Formula  Symmetry  Case  Functional  Remark  Result
Nb2Pt3  No. 71  -  DFT (LDA)  -  volume 15.5 A^3/atom
Nb2BAs  P63/mmc  -  DFT-PBEsol  -  near-Fermi-level density of states (DOS, window half-width ≈ 0.2 eV) 0.296 states/eV per atom; G_H 132.1 GPa; polycrystalline Young's modulus (Hill) 326.2 GPa; single-crystal elastic constant C11 323.5 GPa; single-crystal elastic constant C12 123.6 GPa; single-crystal elastic constant C13 146.8 GPa
BiSbTe5  No. 8  -3% [010] uniaxial strain  DFT (LDA)  -  lowest optical phonon frequency at Γ (imaginary shown as negative) 37.94 cm⁻¹
ordered Ti3Mo0.5W0.5Co2  No. 139  -  EAM (force field)  -  volume 15.1 A^3/atom
BeHg3TeS3  No. 160  -  SOGGA  -  volume 23.8 A^3/atom
Sr2Mg2SeS3  Pmm2  -  DFT (LDA)  -  formation energy from the elements -1.82 eV/atom
Mg2CaBN3  P63/mmc  -1.5% biaxial strain in the (0001) plane  DFT-HSE06  -  calculated band-gap energy 0.87 eV
GeNi3Si2  No. 99  -  MACE-MPA-0 (machine-learned potential)  -  K_0 133 GPa
MnHfO3  R-3  on the lattice of MnPtO3  PBEsol+DMFT  -  maximum long-time d-shell magnetic moment in the paramagnetic phase 4.814 Bohr magnetons; maximum equal-time d-shell moment 4.833 Bohr magnetons
Ta3AlC2  P63/mmc  -  DFT-PBEsol  without LO-TO splitting  highest Γ-point phonon frequency 708 cm⁻¹
Sr2ZnIn3  Cm  -  MACE-MPA-0 (machine-learned potential)  -  K_0 33 GPa
GeSiC  No. 156  external pressure of 3 GPa  DFT-HSE06  -  calculated band-gap energy 0.00 eV